Calculated properties

formula, case, method, remark, quadrupole coupling C_Q of ¹⁷O [MHz]
amorphous indium gallium zinc oxide with an atomic ratio of In:Ga:Zn = 10:1:1, "O atom (bonded to 2 In and 1 Zn; 3.79 Å from the defect) at interstitial H (charge +1; as a hydroxyl; nearest metals In at 2.6 Å, Ga at 2.7 Å, In at 2.7 Å, In at 3.3 Å and In at 3.4 Å)", LAK on r²SCAN geometries, such values missed their lab check; a learned potential made the glass; includes a lasting rearrangement of the glass, 4.29